Calculated properties

When Al7Cu16Dy6 in Fm-3m is calculated with r2SCAN, the bulk modulus B is 105 GPa.